Calculated properties

The (111) surface of Pd (Fm-3m) (4.5 Å film) was studied in r2SCAN+rVV10, where its DOS within ~0.2 eV of EF equals 2.252 states/eV per atom. Within PBEsol, the (101̄1) RuIr₂Si₂ surface (P3̄m1) (11.4-Å-thick slab) is found to have a DOS within ~0.2 eV of EF of 0.622 states/eV per atom.